First-principles data

1. cubic AlSb (F-43m, cubic), substitutional Sb on the Al site at the Sb-core 90° Shockley partial, Burgers vector 1/6⟨112⟩, line along ⟨110⟩, glide plane (111), core structure: glide set, with the double-period reconstruction, one defect per 17.5 Å of line: HSE06 on r²SCAN geometries (remark: the same calculation in r2SCAN missed its lab check in Si; includes the potential of a charged line, which depends on the cell) defect–dislocation interaction energy at EF = Eg/2 above the VBM, attraction counted as positive, charge -2 at the core and +1 in bulk 1.41 eV, defect–dislocation interaction energy at defect charge q = -2, with attraction counted as positive 3.09 eV
2. α-quartz SiO2(10-10) with 7.6 vicinal silanols per nm², after replacing 5.3 OH per nm² by F, removal of one surface atom as SiF4(g), 1.31 nm² slab cell: RPBE//r²SCAN+rVV10 (remark: not checked against measurements; an upper bound) lowest removal energy found among the sites, with any ligands supplied by the surface 3.63 eV